Calculations on the reaction B-O + HBr → B-Br + H-O of one molecule with one B-O bond in borophosphosilicate glass (Si₂₈B₆P₄O₇₅, B:P:Si = 3:2:14) (one low-TS site: 1.38 Å B–O bond, target B with 3 O nearest neighbours, departing O with 1 B and 1 Si nearest neighbours at an angle of 127° to the bond, pre-reaction complex) with r²SCAN+rVV10 (remark: the glass is a bond-switching model) yield an atoms-in-molecules (AIM) charge on the B undergoing attack of 2.41 e, a partial charge (Bader) on the leaving O of -1.63 e, a Bader charge on the Br atom of the molecule of -0.32 e and a Bader effective charge of the H atom that undergoes transfer of 0.30 e.